First-principles data

According to DFT (LDA), a neutral missing Cd atom (next to 3 S and 3 Se) in Cd$_{2}$Sn$_{2}$SSe$_{3}$ (R3m) (cell size N$_{atoms}$ = 32) has a calculated E$_{LUMO}$ − E$_{HOMO}$ of 0.000 eV. At the PBE+D3(BJ) level, a neutral missing Si atom (site 3 of 3) in Ge$_{3}$Si$_{3}$N$_{8}$ (Pm) (cell size N$_{atoms}$ = 28) shows a calculated E$_{LUMO}$ − E$_{HOMO}$ of 0.000 eV. According to revTPSS, Si substituting for Sb in Ga2AsSb (P3m1) (1 in 9) has a calculated E$_{LUMO}$ − E$_{HOMO}$ of 0.000 eV. At the DFT (LDA) level, a neutral missing S atom (next to 1 Hf and 2 Pt) in HfPtS$_{2}$Se$_{2}$ (Pm) (cell size N$_{atoms}$ = 24) shows a calculated E$_{LUMO}$ − E$_{HOMO}$ of 0.000 eV. At the AM05 level, Cl substituting for S (site 2 of 2) in Zn2SSe (R3m) (1 in 8) shows a calculated E$_{LUMO}$ − E$_{HOMO}$ of 0.000 eV. At the DFT (PBE) level, P at the As position (site 2 of 3) in Ga$_{2}$Al$_{2}$As$_{3}$Bi (Pm) (1/12 substitution) shows a calculated E$_{LUMO}$ − E$_{HOMO}$ of 0.000 eV. According to PBE+D3, In at the Hg position in CdHgTe$_{2}$ (R3m) (1/7 substitution) has a calculated E$_{LUMO}$ − E$_{HOMO}$ of 0.000 eV. At the DFT (LDA) level, O at the N position (next to 5 Sc and 1 Y) in YSc$_{2}$N$_{3}$ (I4/mmm) (1/15 substitution) shows a calculated E$_{LUMO}$ − E$_{HOMO}$ of 0.000 eV. At the DFT (PBEsol) level, a neutral In-on-Cu antisite defect (site 2 of 2) in Cu$_{3}$In$_{2}$GaSe$_{6}$ (P$\bar{4}$m2) (cell size N$_{atoms}$ = 24) shows a calculated E$_{LUMO}$ − E$_{HOMO}$ of 0.000 eV. According to DFT (r2SCAN), a neutral Ge vacancy (site 2 of 4) in Sn2Si5Ge7 (Imm2) (28-atom cell) has a calculated E$_{LUMO}$ − E$_{HOMO}$ of 0.000 eV. According to DFT (PBEsol), a neutral As-on-Ga antisite defect (site 2 of 2) in InGa$_{2}$AlAs$_{4}$ (P3m1) (cell size N$_{atoms}$ = 32) has a calculated E$_{LUMO}$ − E$_{HOMO}$ of 0.000 eV. According to PBE+D3(BJ), a neutral Se-on-Sb antisite defect (site 2 of 4) in Sb$_{4}$SeS$_{5}$ (P1) (cell size N$_{atoms}$ = 30) (remark: doubtful: the moment doesn't fit the electron count, so bands are partly filled on this k-mesh) has a calculated E$_{LUMO}$ − E$_{HOMO}$ of 0.000 eV. At the DFT (LDA) level, the neutral vacancy (site 2 of 2) in C (R$\bar{3}$m) (cell size N$_{atoms}$ = 36) (remark: doubtful: the moment doesn't fit the electron count, so bands are partly filled on this k-mesh) shows a calculated E$_{LUMO}$ − E$_{HOMO}$ of 0.000 eV. At the DFT (r2SCAN) level, a neutral missing Ge atom (site 6 of 8) in SiGe$_{2}$ (P3m1) (cell size N$_{atoms}$ = 36) shows a calculated E$_{LUMO}$ − E$_{HOMO}$ of 0.000 eV. At the PW91 level, a neutral missing N atom (site 2 of 2) in beta-Si$_{3}$N$_{4}$ (cell size N$_{atoms}$ = 28) shows a calculated E$_{LUMO}$ − E$_{HOMO}$ of 0.000 eV. According to DFT (LDA), In at the Sn position in SnSi$_{5}$ (C2/m) (x_In = 16.7%) has a calculated E$_{LUMO}$ − E$_{HOMO}$ of 0.000 eV. According to optB88-vdW, Pb at the Sc position in ScInAlN$_{3}$ (P$\bar{3}$m1) (1/8 substitution) has a calculated E$_{LUMO}$ − E$_{HOMO}$ of 0.000 eV. At the DFT (PBEsol) level, Co at the Pt position in K$_{2}$PtC$_{2}$ (P$\bar{3}$m1) (1/6 substitution) shows a calculated E$_{LUMO}$ − E$_{HOMO}$ of 0.000 eV. According to AM05, Cu2ZnSnSe4 (I-42m) has a calculated E$_{LUMO}$ − E$_{HOMO}$ of 0.000 eV. At the PBE+D3(BJ) level, Si at the P position in Al$_{2}$NP (P3m1) (x_Si = 25%) shows a calculated E$_{LUMO}$ − E$_{HOMO}$ of 0.000 eV. According to r2SCAN+rVV10, a neutral Sb-on-Te antisite defect (6-fold site) in GeSb$_{2}$Se$_{2}$Te$_{2}$ (R3m) (cell size N$_{atoms}$ = 28) has a calculated E$_{LUMO}$ − E$_{HOMO}$ of 0.000 eV. According to DFT (LDA), a neutral missing P atom in Na$_{3}$Sc$_{3}$Ag$_{6}$As$_{4}$P$_{2}$ (P321) (cell size N$_{atoms}$ = 36) (remark: doubtful: the moment doesn't fit the electron count, so bands are partly filled on this k-mesh) has a calculated E$_{LUMO}$ − E$_{HOMO}$ of 0.000 eV. At the SCAN level, N substituting for O in Al6O (R-3m) (1 in 4) shows a calculated E$_{LUMO}$ − E$_{HOMO}$ of 0.000 eV. At the HSE06@PBE level, C substituting for N (site 2 of 3) in AlB6N7 (R3) (1 in 28) shows a calculated E$_{LUMO}$ − E$_{HOMO}$ of 2.338 eV, a M$_{tot}$ per cell of 1 Bohr magnetons and a maximum local spin moment of 0.210 Bohr magnetons.